First-principles data

LaCu5Si3 (lanthanum copper silicide) (space group #63) / r²SCAN / electronic density of states at the Fermi level N(EF) 0.37 per eV per atom
Tl2Cr2USe6 (thallium chromium uranium selenide) (space group #12) / r2SCAN+rVV10 / Tl-site Vzz -10.9 ×10²¹ V/m² / Tl-site field-gradient asymmetry parameter 0.03 / Cr-site Vzz -0.76 ×10²¹ V/m² / Cr-site field-gradient asymmetry parameter 0.24 / magnitude of CQ(Cr) 2.75 MHz / highest ν_NQR(Cr) 1.39 MHz
Gd2ZnTiO6 (space group P21/c) / r²SCAN / elastic stiffness C46 3.9 GPa
intermetallic Y2PdGa2 (space group #12) / r²SCAN / Y 4d projected DOS at the Fermi level (states/eV per Y atom) 0.63 / Pd 4d projected DOS at the Fermi level (states/eV per Pd atom) 0.19 / Ga 4s projected DOS at the Fermi level (states/eV per Ga atom) 0.021 / Ga 4p projected DOS at the Fermi level (states/eV per Ga atom) 0.48
Na4Be3O5 (sodium beryllium oxide) (space group #15) / r²SCAN / electron m* at 12° relative to the a–b plane normal 0.45 m_0 / me* at 12° from a 0.49 m_0 / electron effective mass along [010] 0.59 m_0
Cu2AsO4 (space group #2) / r2SCAN+U / copper 3d occupation number per atom 9.5 / mean energy of the filled copper 3d states measured from the valence band edge -3.10 eV / arsenic 4s occupation number per atom 0.5 / mean energy of the filled arsenic 4s states measured from the valence band edge -10.40 eV / arsenic 4p occupation number per atom 1.2 / mean energy of the filled arsenic 4p states measured from the valence band edge -6.56 eV
Zr5Ru6Sb (zirconium ruthenium antimonide) (space group #71) / r²SCAN / mean atomic volume 17.1 Å³/atom
ordered Mg0.5Zn0.5Au (space group #194) / r²SCAN / CIELAB lightness L* 84 / CIELAB red-green coordinate a* 2 / CIELAB b* -1 / CIELAB chroma 2
intermetallic MgPd2Cu (space group #225) / r²SCAN / CIELAB lightness L* 82 / CIELAB red-green coordinate a* 2 / CIELAB b* 6 / CIELAB chroma 6
KSnSe3 (space group P-1) / r2SCAN+SOC / valence-band spin-splitting energy 0.00 meV / k-linear spin-splitting coefficient of the valence band 0.00 eV Å / energy separation of the spin-split conduction bands 0.00 meV / conduction-band spin-splitting constant α 0.00 eV Å
LiCaPO4 (space group P31c) / r²SCAN / P–O nearest-neighbor distance 1.53 Å / Li–O nearest-neighbor distance 1.89 Å / Ca–O nearest-neighbor distance 2.33 Å
Sr5La5CuNi4O20 (space group P1) / r2SCAN+U / Ni–O nearest-neighbor distance 1.88 Å / Cu–O nearest-neighbor distance 1.92 Å / La–O nearest-neighbor distance 2.37 Å / Sr–O nearest-neighbor distance 2.45 Å
Mg3MnCo8 (space group R3m) / r²SCAN / Mn 3d projected DOS at the Fermi level (states/eV per Mn atom) 0.23 / Co 3d projected DOS at the Fermi level (states/eV per Co atom) 0.75
CuNi2F6 (copper nickel fluoride) (space group #12) / HSE06 / highest Ni on-site moment magnitude within atom-centered spheres 1.75 μ_B / highest Cu on-site moment magnitude within atom-centered spheres 0.84 μ_B
Y2NpO6 (yttrium neptunium oxide) (space group #136) / r²SCAN / Np–O nearest-neighbor distance 2.07 Å / Y–O nearest-neighbor distance 2.25 Å
Rb2Li2GeO4 (space group #2) / r²SCAN / mean atoms-in-molecules (AIM) charge on Rb 0.84 e / mean atoms-in-molecules (AIM) charge on Li 0.89 e / mean atoms-in-molecules (AIM) charge on Ge 2.34 e / mean atoms-in-molecules (AIM) charge on O -1.45 e